Within HSE06, wurtzite-type AlN with calcium substituted on 33.3% and tantalum on 16.7% of the cation sites (zero external stress, random alloy modelled by one Al24Ca16Ta8N48 SQS, no domain walls) (remark: the same calculation in r2SCAN+rVV10 missed its lab check; uncertain, as one strain is very soft) is found to have a 31 component of the piezoelectric strain tensor d of -10.8 pm/V and a 15 component of the piezoelectric strain tensor d of -3.9 pm/V.